DFT results

Crystal	Space group	Case	Method	Work of adhesion to MgO(001) by a learned potential, on a structure that it relaxed and DFT didn't [J/m²]	Wetting ratio with MgO(001) by a learned potential, on a structure that it relaxed and DFT didn't
Rh2FeAl	I4/mmm	partner: MgO(001), face: (0 0 1)	a learned potential, on a structure that it relaxed and DFT didn't	2.06	0.35